Simulation summary

optB88-vdW//rev-vdW-DF2 gives Al(C₂H₅)₃ adsorbed on Al/Sc-terminated Al₃Sc(111) precovered with 2.5 Me-amd per nm² (2.03 nm² cell, Me-amd: N,N'-dimethylacetamidinate) (remark: the same calculation in rev-vdW-DF2 missed its lab check on clean surfaces; the layer rearranges into a higher form than its reference, and a lower one may exist) an adsorption energy E_ads (negative = bound) of -1.10 eV.